Within PBE+D2, hexagonal graphite (C) is found to have a theoretical band gap Eg of 0.00 eV. Experimentally, C (P63/mmc) has a band gap of 0.0 eV (graphite, 0 K).
Within RPBE, ordered Ta₀.₅Nb₀.₅Al₃ [P6̄m2] is found to have an average DOS within approximately ±0.2 eV of the Fermi level of 0.470 states/eV per atom.
NbTe₄ [P4/mcc] was studied in PBEsol, where its lowest zone-centre optic mode frequency (negative when imaginary) equals 37.04 1/cm.
ordered Hg₀.₅Zn₀.₅S [P3m1] was studied in PET-OMAD-S+D3(BJ) (machine-learned potential), where its lowest zone-centre optic mode frequency (negative when imaginary) equals 16.10 1/cm.
rock-salt BaTe [Fm-3m] (+2.4% uniaxial strain along [001]) was studied in GW (G0W0@PBE), where its theoretical band gap Eg equals 2.51 eV.
Co₃Fe₄ [R3] (pressurized to 5 GPa) was studied in PBE, where its cell volume per atom equals 11.2 Å^3/atom.
ordered W₀.₅Mo₀.₅S₁.₇₅Se₀.₂₅ [Pm] ((001) in-plane biaxial strain of -1.6%) was studied in PET-OMAD-S+D3(BJ) (machine-learned potential), where its elastic strain energy equals 8.312 meV atom⁻¹ and its average in-plane stress (tensile positive) equals -5.131 GPa.
Within PET-OMat-S (machine-learned potential), AgB₂LiSi₂ [P3̄m1] (remark: without LO-TO splitting) is found to have a top zone-centre optical mode of 775 1/cm.